Simulation summary

Q: What does r²SCAN+rVV10 give for Si3N4(0001) (β phase, starting termination 6.0 F/nm² and 6.0 NH/nm², then N → 3 F at 0.7 sites/nm²) (1.50 nm² surface cell) (remark: a rebuilt layer, which a real surface needn't reach; from a provisional projection)?
A: The mean F-Si ICOHP for added fluorine bonded to 1 Si is -9.09 eV and the ⟨ICOBI⟩(F–Si), added F, CN_Si = 1 is 0.68.

Task: estimate the r²SCAN+rVV10 result for silanol-terminated alpha-quartz SiO2 (0001) surface (9.7 geminal OH/nm²) after a HF uptake of 4.2 molecules/nm² (1.44 nm² surface cell) (remark: a rebuilt layer, which a real surface needn't reach; from a provisional projection).
Answer: mean F-Si ICOHP for added fluorine bonded to 1 Si -8.88 eV and ⟨ICOBI⟩(F–Si), added F, CN_Si = 1 0.65

Q: What does r²SCAN+rVV10 give for initially clean Si(100)-p(2×2) with buckled dimers after adsorption of 3.4 HF molecules per nm² (1.18 nm² surface cell) (remark: from a provisional projection)?
A: The mean F-Si ICOHP for added fluorine bonded to 1 Si is -8.02 eV and the ⟨ICOBI⟩(F–Si), added F, CN_Si = 1 is 0.65.

Task: estimate the r²SCAN+rVV10 result for Si0.5Ge0.5(100)(2×1) with one H on each dimer atom and 0.8 HF per nm² adsorbed onto it (1.23 nm² surface cell) (remark: a rebuilt layer, which a real surface needn't reach; from a provisional projection; one random arrangement of the alloy).
Answer: mean F-Si ICOHP for added fluorine bonded to 1 Si -7.80 eV and ⟨ICOBI⟩(F–Si), added F, CN_Si = 1 0.64